Calculated properties

| Compound | Space group | Theory | ρ$_{calc}$ [g/cm³] | Energy above the convex hull of competing phases [meV per atom] | Energy of cohesion [eV/atom] |
|---|---|---|---|---|---|
| ordered Rb$_{0.5}$Na$_{0.5}$InTe$_2$ | R$\bar{3}$m | r2SCAN+rVV10 | 5.42 | 83 | 2.87 |